First-principles data

Calculations on trigonal gold bismuth telluride (AuBiTe2) in #156 with DFT-LDA yield a mean atomic volume of 35.3 Å³/atom. With PBE+D3(BJ), we obtain for trigonal Mo2SSeTe2 in #156 (+0.75% biaxial strain parallel to (0001)) a mean atomic volume of 21.2 Å³/atom.